DFT results

Task: estimate the LAK on r²SCAN geometries result for an H atom (neighbours In at 1.82 Å (which has 4 O), Zn at 1.93 Å (3 O), Zn at 2.22 Å (4 O); nearest O at 2.58 and 2.73 Å) at an O vacancy holding two H (charge 0; as two H on metals; the missing O was bonded to 1 In and 3 Zn; nearest metals In at 2.0 Å, Zn at 2.1 Å, Zn at 2.1 Å, Zn at 2.3 Å and In at 3.3 Å) in amorphous In-Zn mixed oxide with a molar In-to-Zn ratio of 1:3 (remark: such values missed their lab check, which had only other elements; a learned potential made the glass).
Answer: quadrupole coupling C_Q of ²H 0.047 MHz and field-gradient asymmetry η 0.51